Computed values

DFT (r2SCAN) predicts that neutral interstitial B (B_i) in tetragonal Ba2Mg4In3Ga (P-4m2) (relative to the pure elements, supercell of 30 atoms) has a defect formation energy of 1.40 eV.